{"compound": "bixbyite Y2O3", "system": "Sn_Y, charge -2, spin 1/2, on the Y site with 6 O at a mean 2.28 Å, about C3 symmetry, nucleus: O with 4 Y at 2.25 to 2.29 Å, 3.83 Å from the atom with the most spin, mean of 3 alike", "method": "r2SCAN on HSE06 geometries", "remark": "this charge is never the stable one", "quadrupolar coupling constant χ of oxygen-17 [MHz]": -0.87, "spin-up minus spin-down electron count in the atom's Voronoi cell [electrons]": 0.045}
{"compound": "monoclinic ZrO2", "space_group": "P21/c, no. 14", "system": "Cl_O-Nb_Zr complex, charge +1, spin 1/2, on the O site with 3 Zr at a mean 2.09 Å, about C1 symmetry, nucleus: O with 1 Nb at 2.10 Å and 3 Zr at 2.17 to 2.27 Å, 2.1 Å from the atom with the most spin", "method": "r2SCAN on HSE06 geometries", "quadrupolar coupling constant χ of oxygen-17 [MHz]": 1.14, "spin-up minus spin-down electron count in the atom's Voronoi cell [electrons]": 0.025}
{"compound": "baddeleyite-type HfO2", "system": "Ca_Hf-Ta_Hf complex, charge -2, spin 1/2, about C1 symmetry, nucleus: O with 1 Ta at 2.04 Å and 2 Hf at 2.06 to 2.12 Å, 2.04 Å from the atom with the most spin", "method": "hybrid DFT (HSE06)", "remark": "the sign means little, as η is near 1", "quadrupolar coupling constant χ of oxygen-17 [MHz]": -1.71, "EFG asymmetry parameter η": 0.95}
{"compound": "α-Al2O3", "system": "N_O-Cu_i complex, charge +3, spin 3/2, about C1 symmetry, nucleus: O with 4 Al at 1.90 to 2.13 Å and 1 Cu at 1.92 Å, 2.74 Å from the atom with the most spin, mean of 2 alike", "method": "hybrid DFT (HSE06)", "remark": "the sign means little, as η is near 1", "quadrupolar coupling constant χ of oxygen-17 [MHz]": -3.05, "EFG asymmetry parameter η": 0.93}